Calculated properties

| compound | system | functional | remark | result |
|---|---|---|---|---|
| aqueous reaction H2O + [Si(OH)3(OGa(OH)3)]⁻ → Si(OH)4 + [Ga(OH)4]⁻ | undissociated molecules at 1 mol/L in pure water, no explicit solvent | ωB97M-V/SMD//B3LYP-D4 | checked against only a few measurements | Gibbs energy of reaction at 25 °C 18.5 kJ/mol; electronic energy of reaction 43.8 kJ/mol |
| the aqueous reaction CH3COOH + Si(CH3)3(OSi(OH)3) → Si(CH3)3(OC(O)(CH3)) + Si(OH)4 | undissociated molecules at 1 mol/L in pure water, no explicit solvent | PBE0-D3(BJ)/SMD//B3LYP-D4 | checked against only a few measurements | Gibbs energy of reaction at 25 °C 18.1 kJ/mol |
| reaction of HF with SiH(NH$_2$)$_2$(NHSiH$_3$) in water to give SiH$_3$(NH$_2$) and SiHF(NH$_2$)$_2$ | undissociated molecules at 1 mol/L in pure water, no explicit solvent | ωB97M-V/C-PCM//B3LYP-D4 | checked against only a few measurements | Gibbs energy of reaction at 25 °C -84.4 kJ/mol |
| SiF(OSiH$_3$)$_3$(aq) + H$_3$PO$_4$(aq) → SiF(OSiH$_3$)$_2$(OP(O)(OH)$_2$)(aq) + SiH$_3$(OH)(aq) | undissociated molecules at 1 mol/L in pure water, no explicit solvent | LC-ωPBE-D3(BJ)/SMD//B3LYP-D4 | checked against only a few measurements | Gibbs energy of reaction at 25 °C 13.8 kJ/mol |
| conversion of NH$_3$ + Ge(OH)$_3$(OGe(OH)$_3$) to Ge(OH)$_3$(NH$_2$) + Ge(OH)$_4$ in water | undissociated molecules at 1 mol/L in pure water, no explicit solvent | PBE0-D3(BJ)/SMD//B3LYP-D4 | checked against only a few measurements | Gibbs energy of reaction at 25 °C 13.9 kJ/mol |
| reaction of HF with Ga(OH)$_2$(SbH$_2$)(H$_2$O) in water to give GaF(OH)$_2$(H$_2$O) and SbH$_3$ | undissociated molecules at 1 mol/L in pure water, no explicit solvent | DLPNO-CCSD(T)/CBS//B3LYP-D4 plus ωB97M-V/SMD solvation | checked against only a few measurements; the continuum hydrates HF too weakly | Gibbs energy of reaction at 25 °C -35.7 kJ/mol |
| solution-phase reaction Si(OH)$_3$(N(SiH$_3$)$_2$) + H$_3$PO$_4$ = Si(OH)$_3$(OP(O)(OH)$_2$) + SiH$_3$(NHSiH$_3$) (as written, in water) | undissociated molecules at 1 mol/L in pure water, no explicit solvent | ωB97M-V/C-PCM//B3LYP-D4 | checked against only a few measurements | Gibbs energy of reaction at 25 °C -36.5 kJ/mol |
| reaction of H$_2$O$_2$ with GeHF(GeH$_3$)$_2$ in water to give H$_2$O and GeF(OH)(GeH$_3$)$_2$ | undissociated molecules at 1 mol/L in pure water, no explicit solvent | LC-ωPBE-D3(BJ)/SMD//B3LYP-D4 | checked against only a few measurements | Gibbs energy of reaction at 25 °C -375.7 kJ/mol |
| reaction of SiHF(SiH$_3$)$_2$ with H$_2$O$_2$ in water to give H$_2$O and SiF(OH)(SiH$_3$)$_2$ | undissociated molecules at 1 mol/L in pure water, no explicit solvent | DLPNO-CCSD(T)/CBS//B3LYP-D4 plus ωB97M-V/SMD solvation | checked against only a few measurements | Gibbs energy of reaction at 25 °C -443.4 kJ/mol |
| aqueous reaction H3PO4 + Sc(OH)2(OSc(OH)2(H2O))(H2O) → Sc(OH)2(OP(O)(OH)2)(H2O) + Sc(OH)3(H2O) | undissociated molecules at 1 mol/L in pure water, no explicit solvent | r²SCAN-D4/SMD//B3LYP-D4 | checked against only a few measurements | Gibbs energy of reaction at 25 °C -20.6 kJ/mol |
| reaction of NH$_2$OH with Si(OH)$_3$(NHSiH$_3$) in water to give Si(OH)$_3$(ONH$_2$) and SiH$_3$(NH$_2$) | undissociated molecules at 1 mol/L in pure water, no explicit solvent | ωB97M-V/C-PCM//B3LYP-D4 | checked against only a few measurements | Gibbs energy of reaction at 25 °C -24.6 kJ/mol |
| reaction of H$_2$O with GeF$_2$(SiH$_3$)$_2$ in water to give GeF$_2$(OH)(SiH$_3$) and SiH$_4$ | undissociated molecules at 1 mol/L in pure water, no explicit solvent | PBE0-D3(BJ)/SMD//B3LYP-D4 | checked against only a few measurements | Gibbs energy of reaction at 25 °C -25.7 kJ/mol |
| reaction of H$_2$O$_2$ with SiH$_2$(GeH$_3$)$_2$ in water to give SiH$_2$(OOH)(GeH$_3$) and GeH$_4$ | undissociated molecules at 1 mol/L in pure water, no explicit solvent | DLPNO-CCSD(T)/CBS//B3LYP-D4 plus ωB97M-V/SMD solvation | checked against only a few measurements | Gibbs energy of reaction at 25 °C -39.7 kJ/mol |
| reaction of CH$_3$C(O)OOH with Si(OH)$_3$(SiH$_3$) in water to give CH$_3$COOH and Si(OH)$_3$(OSiH$_3$) | undissociated molecules at 1 mol/L in pure water, no explicit solvent | PBE0-D3(BJ)/SMD//B3LYP-D4 | checked against only a few measurements | Gibbs energy of reaction at 25 °C -522.1 kJ/mol |
| reaction of H$_2$O with Ge(GeH$_3$)(OGeH$_3$)$_3$ in water to give GeH$_4$ and Ge(OH)(OGeH$_3$)$_3$ | undissociated molecules at 1 mol/L in pure water, no explicit solvent | r²SCAN-D4/SMD//B3LYP-D4 | checked against only a few measurements | Gibbs energy of reaction at 25 °C -12.7 kJ/mol |
| reaction of H$_2$O with GeH(GeH$_3$)(SiH$_3$)$_2$ in water to give GeH$_4$ and GeH(OH)(SiH$_3$)$_2$ | undissociated molecules at 1 mol/L in pure water, no explicit solvent | ωB97M-V/C-PCM//B3LYP-D4 | checked against only a few measurements | Gibbs energy of reaction at 25 °C 19.9 kJ/mol |